Calculated properties

1. amorphous Si3N4 with 4.3 NH2 and 4.3 NH per nm², reaction PH2(tBu) → C4H10P* + H* (by P-H scission, with the H going to the surface's N, opening one of the surface's Si-N bonds; PH2(tBu) = (tert-butyl)phosphine), 1.16 nm² cell: HSE06-D3(BJ)//r2SCAN+rVV10 (remark: r2SCAN+rVV10 missed its lab check on barriers; its edge-sharing tetrahedra may be unusually reactive; one patch of a glass that a learned potential made; the slab has a lower form) activation barrier relative to the adsorbed state 1.70 eV, TS energy relative to separated reactants 1.05 eV
2. a free-standing (010) film of 6 cation layers cut from polar orthorhombic (Pca21) Hf0.5Zr0.5O2, polar axis c, Hf and Zr in alternate planes, in-plane lattice relaxed, with areas as cut, bare: r2SCAN+rVV10 (remark: not checked against measurements) average bond length in cation layer 1 from the surface (averaged over both surfaces) 2.080 Å, average bond length in cation layer 2 from the surface (averaged over both surfaces) 2.138 Å, average bond length in cation layer 3 from the surface (averaged over both surfaces) 2.146 Å
3. Si, substitutional Cd, charge -1, spin 1/2, about Cs symmetry: PBEsol on HSE06 geometries (remark: sensitive to the k-mesh) integrated spin density summed over all Cd sites 0.10 electrons, integrated spin density summed over all Si sites 0.90 electrons
4. α-AlF$_3$, Cu interstitial, with the pure elements as reservoirs: r2SCAN with HSE06 band edges (remark: a lower state may be missing; not checked against measurements) formation energy for E$_F$ in the middle of the band gap 2.27 eV, favoured charge state with the Fermi energy at the middle of the band gap 1 e